DFT results

RhPdPt2 (#123) / r2SCAN / computed band gap with spin-orbit coupling 0.00 eV
LaAuSn2 (#71) / r2SCAN / computed band gap with spin-orbit coupling 0.00 eV
Fe2Pd9Te (#123) / r2SCAN / computed band gap with spin-orbit coupling 0.00 eV
SrPtGe2 (#63) / r2SCAN / computed band gap with spin-orbit coupling 0.00 eV
PaCuGeO (#129) / HSE06 / computed band gap with spin-orbit coupling 0.00 eV
Cs8Br3Cl4F (#12) / HSE06 / computed band gap with spin-orbit coupling 5.72 eV
V3Rh2Pt (#123) / r2SCAN / computed band gap with spin-orbit coupling 0.00 eV
Sr6BiO8 (#225) / r2SCAN / computed band gap with spin-orbit coupling 0.00 eV
TaW5Mo6 (#71) / r2SCAN / computed band gap with spin-orbit coupling 0.00 eV
MgCu4Sb2 (P42/mnm) / r2SCAN / computed band gap with spin-orbit coupling 0.00 eV
Ba2NiOsO6 (P-3m1) / r²SCAN+U / computed band gap with spin-orbit coupling 0.00 eV
Ba4AsI2Cl (P2/m) / HSE06 / computed band gap with spin-orbit coupling 0.00 eV
Sr6Zn2Sn (#71) / r2SCAN / computed band gap with spin-orbit coupling 0.00 eV
TaNbInC (P-3m1) / r2SCAN / computed band gap with spin-orbit coupling 0.00 eV
Pd14ZnBi (#123) / r2SCAN / computed band gap with spin-orbit coupling 0.00 eV
As2TeSe6 (#12) / HSE06 / computed band gap with spin-orbit coupling 0.00 eV
Ta3Nb13 (Amm2) / r2SCAN / computed band gap with spin-orbit coupling 0.00 eV
CrTeSe4 (#12) / r²SCAN+rVV10 / computed band gap with spin-orbit coupling 0.00 eV
Ti3Ta2Al2 (#166) / r2SCAN / computed band gap with spin-orbit coupling 0.00 eV
TaNb2Sn (#131) / r2SCAN / computed band gap with spin-orbit coupling 0.00 eV
Rb4Mn3SnCl12 (#229) / HSE06 / computed band gap with spin-orbit coupling 3.56 eV
Mn4CoAuN2 (#187) / r2SCAN / computed band gap with spin-orbit coupling 0.00 eV
Sr4Zr3TiO12 (#2) / HSE06 / computed band gap with spin-orbit coupling 4.24 eV
Mg6IrCu5 (Cmmm) / r2SCAN / computed band gap with spin-orbit coupling 0.00 eV
Ba2Pt3InSn4 (P-4m2) / r2SCAN / computed band gap with spin-orbit coupling 0.00 eV
HfTaMo (I4mm) / r2SCAN / computed band gap with spin-orbit coupling 0.00 eV
Tl2FeF6 (#2) / r²SCAN+U / computed band gap with spin-orbit coupling 0.00 eV
Sc4Mg3Au (#123) / r2SCAN / computed band gap with spin-orbit coupling 0.00 eV
FrGaP (#71) / r²SCAN+rVV10 / computed band gap with spin-orbit coupling 0.00 eV
Li2UTi2S6 (#12) / r2SCAN / computed band gap with spin-orbit coupling 0.00 eV
Ti4RhBi2 (#140) / r2SCAN / computed band gap with spin-orbit coupling 0.00 eV
AuSnGeAs (#160) / HSE06 / computed band gap with spin-orbit coupling 0.00 eV